Computed values

DD-RSH-CAM gives a Sb<sub>Ge</sub> center in ZnGeAsP (Cc, No. 9) a (+/0) level relative to the valence band maximum of 1.43 eV, a (+/0) level's depth below the conduction band minimum of 0.25 eV, a (0/−) level relative to the valence band maximum of 1.57 eV and a (0/−) level's depth below the conduction band minimum of 0.11 eV.

r²SCAN with HSE06 band edges predicts that an Al<sub>Sn</sub> center in inverse spinel Zn<sub>2</sub>SnO<sub>4</sub> (Imma, No. 74) (remark: further charges may be stable) has a (0/−) level relative to the valence band maximum of 0.83 eV and a (0/−) level's depth below the conduction band minimum of 1.99 eV.

r²SCAN with HSE06 band edges predicts that a C<sub>P</sub> center in Ag<sub>3</sub>P<sub>11</sub> (Cm, No. 8) (Wyck. 4b, frac. coords. 0.33 0.28 0.27) has a (0/−) level relative to the valence band maximum of 0.04 eV and a (0/−) level's depth below the conduction band minimum of 1.40 eV.

r²SCAN with HSE06 band edges gives an Al<sub>Ge</sub> center in orthorhombic MgGeN<sub>2</sub> (Pna2<sub>1</sub>, No. 33) (remark: further charges may be stable) a (0/−) level relative to the valence band maximum of 0.93 eV and a (0/−) level's depth below the conduction band minimum of 3.21 eV.

HSE06 gives a Mg<sub>In</sub> center in ordered AgInTe<sub>0.5</sub>Se<sub>1.5</sub> (C2, No. 5) a (0/−) level relative to the valence band maximum of 0.05 eV and a (0/−) level's depth below the conduction band minimum of 0.88 eV.

HSE06 gives a Se<sub>Al</sub> center in Al<sub>2</sub>Se<sub>3</sub> (Cc, No. 9) (at (0, 0.07, 0), Wyckoff 4a) (remark: further charges may be stable) a (0/−) level relative to the valence band maximum of 0.62 eV, a (0/−) level's depth below the conduction band minimum of 2.27 eV, a (−/3−) level relative to the valence band maximum of 1.87 eV and a (−/3−) level's depth below the conduction band minimum of 1.02 eV.

r²SCAN with HSE06 band edges predicts that a Mg<sub>Ga</sub> center in Sr<sub>2</sub>CuGaO<sub>3</sub>S (P4/nmm, No. 129) has a (0/−) level relative to the valence band maximum of 0.10 eV and a (0/−) level's depth below the conduction band minimum of 1.96 eV.

HSE06 gives a V<sub>Ag</sub> center in AgGaTe<sub>2</sub> (I-42d, No. 122) a (0/−) level relative to the valence band maximum of 0.03 eV and a (0/−) level's depth below the conduction band minimum of 1.24 eV.